{"compound": "MgPb3O4", "space_group": "I4mm", "method": "rev-vdW-DF2", "remark": "doubtful: the cell and its end members may not have kept one structure", "excess enthalpy over a mechanical mixture of P4/nmm PbO and P4/nmm MgO [meV per atom]": 34.23}